First-principles data

trigonal ZnCdS2 [P3m1] was studied in SevenNet-l3i5 (machine-learned potential), where its cell volume per atom equals 23 Å³ per atom.